{"formula": "Cd5ZnS6", "sg": "Pm", "case": "cadmium-site indium (site 1 of 5), 1-in-20 replacement", "xc": "DFT-HSE06", "calculated widest gap near the Fermi level [eV]": 1.992, "calculated gap between filled and empty levels [eV]": 0.000}
{"formula": "RbAcIn2Br6", "sg": "R3", "case": "indium-site zinc (site 1 of 2), 1-in-6 replacement", "xc": "B3PW91", "remark": "doubtful", "calculated widest gap near the Fermi level [eV]": 1.520}